| Formula | Symmetry | System | Theory | Result |
|---|---|---|---|---|
| Cd4SSe2Te | R3m | - | PBEsol | DOS within ~0.2 eV of E_F 0.187 states/eV per atom |
| Co3CuAl4 | P4/mmm | uniaxial [100] strain of -1.2% | AM05 | DOS within ~0.2 eV of E_F 0.383 states/eV per atom |
| NbIrSi | Pnma | cell parameters taken from ZrIrSi | optB88-vdW | DOS within ~0.4 eV of E_F 0.490 states/eV per atom |
| HfAl2F8 | C2/m | -1% equibiaxial strain in (010) | HSE06 | d_max from Hf to its first coordination shell 1.998 angstrom; ε_⊥ (normal to the (010) plane) 0.306 % |